Calculated properties

HfZrO4 (Pc), Au on Hf's site, net spin 1 μB at charge -2 and 0 μB at charge -3 / r2SCAN + one-dimensional multiphonon theory with HSE06 coupling (remark: it has rearranged away from the named sites; one vibration describes it poorly; the host also self-traps holes; other routes probably dominate; depends on where the coupling is taken; such values missed their lab check badly, and real capture can be far faster) / hole capture cross-section σ$_{p}$ at room temperature via direct multiphonon emission, defect charge q = -3 before capture: 1.3e-17 cm²
baddeleyite-type hafnium dioxide, vacancy-Sr pair (V$_{O}$–Sr$_{Hf}$), on the O site with 3 Hf neighbours at a mean 2.08 Å, net spin 0 μB at charge +2 and 1 μB at charge +1, in a metastable form at charge +1 / HSE06 + one-dimensional multiphonon theory (remark: one charge is never the lowest (negative U); the carrier changes its orbital on the way; from an extrapolated curve; other routes probably dominate; such values missed their lab check badly, and real capture can be far faster) / σ$_{n}$ (direct multiphonon, 300 K, q = +2): 3.5e-15 cm² / σ$_{n}$ (direct multiphonon, 150 K, q = +2): 4e-15 cm² / σ$_{n}$ (direct multiphonon, 450 K, q = +2): 3.2e-15 cm² / direct multiphonon electron capture coefficient at room temperature for the defect in charge state +2: 3.2e-08 cm³/s / activation energy of the electron capture cross-section near 300 K, charge state +2: 0.00 eV
α-Al2O3 (R-3c), Ga on Al's site next to interstitial H, net spin 0 μB at charge +1 and 1 μB at charge 0, in a metastable form at charge +1 / HISS + one-dimensional multiphonon theory with HSE06 coupling (remark: one charge is never the lowest (negative U); one vibration describes it poorly; from an extrapolated curve; other routes probably dominate; such values missed their lab check badly, and real capture can be far faster) / σ$_{n}$ (direct multiphonon, 300 K, q = +1): 1.2e-17 cm²
4H-carborundum, Mg-C pair (Mg$_{Si}$–C$_{Si}$), on the quasi-cubic site of Si and the quasi-cubic site of Si, net spin 1 μB at charge -1 and 0 μB at charge -2 / DD-r2SCAN + one-dimensional multiphonon theory with HSE06 coupling (remark: other routes probably dominate; such values missed their lab check badly, and real capture can be far faster) / σ$_{n}$ (direct multiphonon, 300 K, q = -1): 7.8e-23 cm²
c-indium sesquioxide, vacancy-Ga pair (V$_{In}$–Ga$_{In}$), on the In site with 6 O neighbours at a mean 2.18 Å and the In site with 6 O neighbours at a mean 2.19 Å, net spin 1 μB at charge -2 and 0 μB at charge -3, in a metastable form at charge -2 / DD-r2SCAN + one-dimensional multiphonon theory with HSE06 coupling (remark: one charge is never the lowest (negative U); the host also self-traps holes; from an extrapolated curve; such values missed their lab check badly, and real capture can be far faster) / hole capture cross-section σ$_{p}$ at room temperature via direct multiphonon emission, defect charge q = -3 before capture: 3.1e-17 cm²
beta-gallia, Bi incorporated on the Ga sublattice, on the Ga site with 6 O neighbours at a mean 2.00 Å, net spin 1 μB at charge +1 and 0 μB at charge 0 / r2SCAN + one-dimensional multiphonon theory with HSE06 coupling (remark: other routes probably dominate; such values missed their lab check badly, and real capture can be far faster) / σ$_{n}$ (direct multiphonon, 300 K, q = +1): 7.2e-15 cm²
tetragonal rutile stannic oxide, Co incorporated on the Sn sublattice, net spin 1 μB at charge 0 and 2 μB at charge -1, in a metastable form at charge -1 / HISS + one-dimensional multiphonon theory with HSE06 coupling (remark: a lower electronic state was found; from an extrapolated curve; such values missed their lab check badly, and real capture can be far faster) / σ$_{n}$ (direct multiphonon, 300 K, q = 0): 3.8e-19 cm²
β-trisilicon tetranitride, vacancy-O pair (V$_{N}$–O$_{N}$), on the N site with 3 Si neighbours at a mean 1.73 Å and the N site with 3 Si neighbours at a mean 1.74 Å, net spin 0 μB at charge +2 and 1 μB at charge +1, in a metastable form at charge +1 / HISS + one-dimensional multiphonon theory with HSE06 coupling (remark: one charge is never the lowest (negative U); the pair isn't bound at some charges; from an extrapolated curve; other routes probably dominate; such values missed their lab check badly, and real capture can be far faster) / σ$_{n}$ (direct multiphonon, 300 K, q = +2): 3.6e-22 cm²